DFT results

At the r²SCAN+rVV10, for the best-conducting or the mean polarisation level, Lu2Pt (Pnma) shows an energy of the lowest-lying plasmon mode for the most conducting or the mean polarization of 14.33 eV.
According to phonons alone in r²SCAN, at 300 K, SrMg3Zn (P4/nmm) has an electron λ_mfp (300 K, r2SCAN) of 16.7 nm.
According to r²SCAN, RaNbO3 (Pm-3m) (remark: the magnetic order is undecided) has a highest magnetic moment on any atom of 0.07 μB, a saturation magnetisation μ_0M_s of 0.02 T, a modulus of the electron spin polarization P(E_F) of 3 % and an E(lowest non-FM order) − E(FM) of 1 meV per magnetic atom.
According to r²SCAN, antiperovskite Y3SnC has a magnetization M of 0.00 Bohr magnetons per atom.
According to r²SCAN, La2Y4PdAg2 (I4/mmm) (without spin polarization) has a crystallographic density D_x of 6.45 g/cm^3, an atomization energy per atom of 4.11 eV per atom and a total density of states (TDOS) at E_F of 1.088 per eV per atom.
According to GGA-PBEsol, HfTc2Al (Fm-3m) has a magnetization M of 0.00 Bohr magnetons per atom.
According to r²SCAN, rubidium fluorosulfite (RbSO2F) (Cm) has a calculated energy gap of 3.93 eV.
At the r²SCAN+rVV10 level, SiB3N3H4 (C2) shows a volume per atom of 11.1 Å³/atom.